Crystal  Space group  Method  Result
Pb2TeBr2  P-3m1, No. 164  HSE06  computed min. direct gap 2.24 eV; bandgap calculated with spin–orbit coupling (SOC) 1.41 eV; computed lowest direct energy gap with spin–orbit effects 1.41 eV
Ca5In2Sb6  Pbam, No. 55  r²SCAN+rVV10  E_form -0.94 eV atom⁻¹
La4NiIr2  C2/m, No. 12  r2SCAN  DOS(EF) 0.81 per eV per atom
PbCrOsO6  P312  r²SCAN shifted to the HSE06 gap  ordinary refractive index at 589 nm 1.54; nc(589 nm) 3.29
CaZnZr2N4  Cmcm, No. 63  r2SCAN  electron effective mass m* 0.64 m0
SrMnGe  P4/nmm, No. 129  r²SCAN+rVV10  E_form -0.58 eV atom⁻¹
Ba5Pd2Sn  I4/mcm, No. 140  r2SCAN  volume scaling exponent of the magnetic moment 1.55; bulk modulus −V(∂P/∂V) 24.9 GPa
ordered LiZr0.5Ti0.5RhSn  P-4m2, No. 115  r²SCAN shifted to the HSE06 gap  computed offset of the absorption onset above the band gap 0.40 eV; direct absorption onset at α = 10 μm⁻¹ 2.05 eV; 589 nm absorption coefficient due to k-conserving transitions 19 per μm; photovoltaic efficiency limit of a 0.5 μm film from direct optical transitions 19.4 %
LuAl3(BO3)4  R32, No. 155  r2SCAN  atomic volume 8.9 Å3/atom
RuSbO4  P21/c  r2SCAN  elastic constant C44 137 GPa; elastic constant C55 116 GPa; elastic constant C66 185 GPa; elastic constant C15 42.1 GPa; elastic constant C25 -30.5 GPa; elastic constant C35 54.1 GPa
Sr2Pt3ZnSi4  P-4m2, No. 115  r2SCAN  K0 117 GPa
Cs2KInCl5  Cmc2_1, No. 36  r²SCAN+rVV10  EFG tensor eigenvalue Vzz for K -1.66 ×10²¹ V/m²; EFG asymmetry parameter η at the K site 0.85; abs(CQ) for K 2.42 MHz; highest K NQR frequency 1.35 MHz; EFG tensor eigenvalue Vzz for In 3.74 ×10²¹ V/m²; EFG asymmetry parameter η at the In site 0.57
LaY2Pt  Pnma, No. 62  r2SCAN  E_form -0.72 eV atom⁻¹
Ba3Mg3Ag2  Pnma, No. 62  r2SCAN  per-atom electron population of the occupied Ba(5p) states 6.0; DOS-weighted average of E − EF over occupied Ba 5p states -14.35 eV; per-atom electron population of the occupied Ag(4d) states 9.9; DOS-weighted average of E − EF over occupied Ag 4d states -4.97 eV
cubic antiperovskite Sr3SnO  -  r²SCAN+rVV10  reflectance at 450 nm 37 %; reflectance at 550 nm 34 %; reflectance at 633 nm 33 %; reflectance at 650 nm 33 %
Mg3Rh2Ag3  P-62m, No. 189  r2SCAN  unscreened Drude plasma frequency ħω_p 5.09 eV; minimum unscreened ħω_p over polarizations 4.61 eV; lowest-energy plasmon 7.74 eV; −Re(ε)/Im(ε) at a wavelength of 633 nm 0.55; solar absorptance of an opaque sample 34 %; visible light transmittance of a 10 nm film 32 %